First-principles data

Q: What does DFT (r2SCAN) give for C on N's site with added H near the interface of Si3N4 on the polar faces of GaN (1.4 Å into the GaN from interface 1, the Ga face, (0001), of GaN against Si3N4) (remark: one site in one model; its depth differs with its charge; not checked against measurements)?
A: The H binding energy, EF at the valence band top of GaN, reference interstitial H 4.9 Å into GaN, positive when bound is 1.08 eV, the Eb (positive = bound) vs. H_i at 4.9 Å depth in GaN, EF = (EV + EC)/2 of GaN is 1.71 eV and the ΔEb (positive if bound) with respect to H_i 4.9 Å deep in the GaN, EF = E_CBM(GaN) is 1.71 eV.